crystal & symmetry & functional & result \\
\hline
Ni3Se4O10Cl2 & C2/m & r2SCAN+U & energy of formation -1.01 eV per atom \\
PdRb2H2 & I4/mmm & DFT-HSE06 & volume 24.4 Å³ per atom \\